{"compound": "bare (0001) face of ruthenium", "system": "reaction [C3H4F3S]* + HfCl4 → Cl* + [C3H4F3S]HfCl3 at a full inhibitor layer of CF3C2H4SH (bound by CF3C2H4SH → C3H4SF3* + ½ H2; 5.7 per nm²), lateral cell area: 1.57 nm²", "method": "r²SCAN+rVV10", "remark": "not checked against measurements; an inhibitor lifts off the surface, over an unknown barrier; from a constrained structure, not a true saddle; includes a rearrangement of the surface; the top may be a constrained point on the way into the layer", "TS energy relative to separated reactants [eV]": 1.92}